Computed values

Calculations on Nb3Mo2CN4 in Amm2 (-0.75% biaxial strain in the (001) plane) with GGA-PBE yield a volume of 10.5 Å³/atom.